First-principles data

TaVN2 (P-6m2), (11-20) surface, 7.2 Å film
functional: DFT-PBE
surface energy σ: 2.90 J m⁻²

chalcopyrite ZnSiP2 (I-42d), (110) surface, 17.2 Å film
functional: DFT-PBE
surface energy σ: 0.81 J m⁻²

Ti₄CN (#65), (100) slab, 3.5 Å film
functional: DFT-r2SCAN
remark: doubtful: it includes the strain energy of another functional's geometry
surface energy σ: 2.72 J m⁻²

CaCdF4 (R-3m), (11-20) surface, 3.8 Å film
functional: PBE+D4
surface energy σ: 0.61 J m⁻²

CdPbSe₂ (#166), (112̄0) slab, 6.2 Å film
functional: DFT-PBEsol
surface energy σ: 0.53 J m⁻²

Nb₂TaC₃ (#139), (001) slab, 13.4 Å film
functional: DFT-PBE
surface energy σ: 1.44 J m⁻²

VNa₃O₄ (#121), (100) slab, 12.5 Å film
functional: PET-OMAD-S+D3(BJ) (machine-learned potential)
surface energy σ: 1.06 J m⁻²

MoW₂Si₆ (#21), (001) slab, 13.3 Å film
functional: DFT-r2SCAN
remark: doubtful: it includes the strain energy of another functional's geometry
surface energy σ: 2.12 J m⁻²

PdNi₃ (#59), (100) slab, 4.2 Å film
functional: SevenNet-l3i5 (machine-learned potential)
surface energy σ: 1.44 J m⁻²

delta′-Ti2N (I41/amd), (001) surface, 11.0 Å film
functional: DFT-PBE
remark: doubtful: it includes the strain energy of another functional's geometry
surface energy σ: 1.88 J m⁻²

L12 NiFe₃ (#221), (111) slab, 6.0 Å film
functional: vdW-DF
remark: doubtful: it includes the strain energy of another functional's geometry
surface energy σ: 1.93 J m⁻²

Ta2Si (I4/mcm), (101) surface, 5.9 Å film
functional: SevenNet-0 (machine-learned potential)
surface energy σ: 2.38 J m⁻²

wurtzite ZnS (#186), (101̄0) slab, 6.7 Å film
functional: PET-OMat-S (machine-learned potential)
surface energy σ: 0.36 J m⁻²

NiCo₂Si₆ (#71), (100) slab, 5.7 Å film
functional: PET-MAD-S 1.6 (machine-learned potential)
surface energy σ: 1.80 J m⁻²

NiPdGeSi (#26), (010) slab, 18.2 Å film
functional: DFT-PBE
surface energy σ: 1.41 J m⁻²

TiO₂ (#62), (001) slab, 13.6 Å film
functional: AM05
remark: doubtful: it includes the strain energy of another functional's geometry
surface energy σ: 0.86 J m⁻²
lab value: TiO2 (rutile, P42/mnm): mean surface energy 2.2 J/m² (anhydrous surface)

TiSiO₄ (#109), (110) slab, 6.6 Å film
functional: revPBE
remark: doubtful: it includes the strain energy of another functional's geometry
surface energy σ: 0.54 J m⁻²

YLaO₃ (#156), (112̄0) slab, 7.6 Å film
functional: vdW-DF-cx
remark: doubtful: it includes the strain energy of another functional's geometry
surface energy σ: 1.30 J m⁻²

4H-Ag, (101̄0) slab, 4.9 Å film
functional: DFT-PBEsol
surface energy σ: 1.02 J m⁻²
lab value: Ag (Fm-3m): mean surface energy 1.14 J/m² (crystal-vapour)

InAlN2 (Cm), (010) surface, 8.3 Å film
functional: BLYP+D3
remark: doubtful: it includes the strain energy of another functional's geometry
surface energy σ: 1.93 J m⁻²

pyrite-type PtP₂, (001) slab, 11.4 Å film
functional: SCAN
remark: doubtful: it includes the strain energy of another functional's geometry
surface energy σ: 1.74 J m⁻²

In₂Au (#129), (100) slab, 7.1 Å film
functional: PET-OMat-S (machine-learned potential)
surface energy σ: 0.34 J m⁻²

theta-Al2O3 (C2/m), (100) surface, 5.7 Å film
functional: PBE+D3
remark: doubtful: it includes the strain energy of another functional's geometry
surface energy σ: 0.83 J m⁻²
lab value: Al2O3 (phase not stated): mean surface energy 0.905 J/m² (polycrystal)

ScY₂NaS₄ (#12), (010) slab, 5.8 Å film
functional: PET-OMat-S (machine-learned potential)
surface energy σ: 0.92 J m⁻²

Ti2Sn (P63/mmc), (11-20) surface, 4.7 Å film
functional: DFT-PBE
remark: doubtful: it includes the strain energy of another functional's geometry
surface energy σ: 1.30 J m⁻²

cubic AlP, (110) slab, 11.7 Å film
functional: PET-MAD-S 1.6 (machine-learned potential)
surface energy σ: 1.00 J m⁻²

beta-Si₃N₄, (0001) slab, 7.3 Å film
functional: BLYP
remark: doubtful: it includes the strain energy of another functional's geometry
surface energy σ: 2.60 J m⁻²
lab value: Si3N4 (phase not stated): mean surface energy 1.8 J/m² (clean powder)

α-cristobalite SiO2 (P41212), (001) surface, 7.0 Å film
functional: MACE-MPA-0 (machine-learned potential)
surface energy σ: 1.91 J m⁻²
lab value: SiO2 (phase not stated): mean surface energy 0.3 J/m²

Ta₂HfV₂C₅ (#71), (010) slab, 6.6 Å film
functional: DFT-PBEsol
surface energy σ: 1.57 J m⁻²

AuScGe (#186), (112̄0) slab, 8.7 Å film
functional: DFT-r2SCAN
remark: doubtful: it includes the strain energy of another functional's geometry
surface energy σ: 1.42 J m⁻²

MoW₂ (#139), (001) slab, 4.7 Å film
functional: WC
remark: doubtful: it includes the strain energy of another functional's geometry
surface energy σ: 4.46 J m⁻²

wurtzite-derived MgGeN₂, (100) slab, 11.1 Å film
functional: DFT (LDA)
remark: doubtful: it includes the strain energy of another functional's geometry
surface energy σ: 1.92 J m⁻²